Computed values

crystal	space group	case	method	remark	result
wurtzite gallium(III) nitride	-	zinc replacing gallium next to a vacant gallium site, net spin 0 μB at charge 0 and 1 μB at charge -1, in a metastable form at charge -1	HISS	the same atoms are lower as another defect; such values missed their lab check	FWHM at 0 K of the luminescence from hole capture by a centre of charge -1 0.53 eV
diamond-cubic germanium	-	substitutional tungsten atom, net spin 2 μB at charge 0 and 1 μB at charge -1	HISS	the spin is unsure; such values missed their lab check	FWHM at 0 K of the luminescence from hole capture by a centre of charge -1 0.08 eV
zinc-blende indium(III) phosphide	-	palladium replacing indium, net spin 3 μB at charge 0 and 2 μB at charge -1	DD-r2SCAN	the spin is unsure; such values missed their lab check	emission bandwidth at 0 K for electron capture by a center of charge 0 0.13 eV; FWHM at 0 K of the luminescence from hole capture by a centre of charge -1 0.12 eV
monoclinic hafnia	P2<sub>1</sub>/c	tantalum replacing hafnium next to an interstitial hydrogen atom, net spin 1 μB at charge -1 and 2 μB at charge -2, in a metastable form at charge -1	HISS	the pair isn't bound at some charges; the host also self-traps holes; such values missed their lab check	FWHM at 0 K of the luminescence from hole capture by a centre of charge -2 0.55 eV
β-silicon nitride	-	interstitial hydrogen atom next to an interstitial hydrogen atom, net spin 1 μB at charge -1 and 0 μB at charge -2, in a metastable form at charge -1	HSE	one charge is never the lowest (negative U); the pair isn't bound at some charges; such values missed their lab check	emission bandwidth at 0 K for electron capture by a center of charge -1 0.92 eV; FWHM at 0 K of the luminescence from hole capture by a centre of charge -2 0.55 eV
silicon-I	-	substitutional germanium atom next to a substitutional tellurium atom, net spin 0 μB at charge +2 and 1 μB at charge +1	HISS	such values missed their lab check	emission bandwidth at 0 K for electron capture by a center of charge +2 0.07 eV; FWHM at 0 K of the luminescence from hole capture by a centre of charge +1 0.07 eV
4H-silicon carbide	-	sulfur replacing carbon next to a vacant carbon site, on the hexagonal site of C and the quasi-cubic site of C, net spin 1 μB at charge +3 and 0 μB at charge +2	HISS	the pair isn't bound at some charges; such values missed their lab check	emission bandwidth at 0 K for electron capture by a center of charge +3 0.42 eV
alpha-Al2O3	R-3c	C on O's site next to a vacancy of O, net spin 1 μB at charge -1 and 0 μB at charge -2, in a metastable form at charge -1	r²SCAN	such values missed their lab check	emission bandwidth at 0 K for electron capture by a center of charge -1 0.73 eV; FWHM at 0 K of the luminescence from hole capture by a centre of charge -2 0.69 eV
low quartz (silicon dioxide)	-	carbon replacing oxygen next to an interstitial lithium atom, net spin 2 μB at charge +1 and 1 μB at charge 0, in a metastable form at charge +1	HISS	the pair isn't bound at some charges; such values missed their lab check	emission bandwidth at 0 K for electron capture by a center of charge +1 0.76 eV; FWHM at 0 K of the luminescence from hole capture by a centre of charge 0 0.74 eV
monoclinic zirconium dioxide	-	interstitial nitrogen atom, net spin 1 μB at charge 0 and 0 μB at charge -1, in a metastable form at charge 0	HISS	one charge is never the lowest (negative U); the host also self-traps holes; such values missed their lab check	FWHM at 0 K of the luminescence from hole capture by a centre of charge -1 0.62 eV
monoclinic gallium(III) oxide	-	fluorine replacing oxygen next to a vacant gallium site, on the Ga site with 4 O neighbours at a mean 1.84 Å and the O site with 3 Ga neighbours at a mean 1.91 Å, net spin 3 μB at charge +1 and 2 μB at charge 0, in a metastable form at charge +1	DD-r2SCAN	such values missed their lab check	emission bandwidth at 0 K for electron capture by a center of charge +1 0.60 eV
zinc-blende SiGe	F-43m	vacant germanium site next to a vacant germanium site, an ordered alloy, net spin 1 μB at charge -1 and 0 μB at charge -2	DD-r2SCAN	the same atoms are lower as another defect; such values missed their lab check	emission bandwidth at 0 K for electron capture by a center of charge -1 0.15 eV; FWHM at 0 K of the luminescence from hole capture by a centre of charge -2 0.06 eV